Computed values

r2SCAN ΔSCF on r2SCAN+rVV10 geometries run on Ru(0001)-(2×2) with 0.25 ML of O in hcp sites, surface Ru atom (bonded to H and 9 Ru; 1.2 Å below the adsorbate-free surface's top heavy atom) beside intact adsorbed 2,2,6,6-tetramethyl-3,5-heptanedione (enol), coverage 0.57 × 10¹⁴ cm⁻² (remark: its lab check passed, but had no case like this) finished: core-level Ru 3d5/2 binding energy (from the Fermi level, calibrated to one measured line) = 279.52 eV, core-level Ru 3d5/2 binding-energy shift (relative to the substrate's own line) = -0.48 eV, initial-state part of the Ru 3d5/2 shift (relative to the substrate's own line) = -0.43 eV, final-state (screening) part of the Ru 3d5/2 shift (relative to the substrate's own line) = -0.05 eV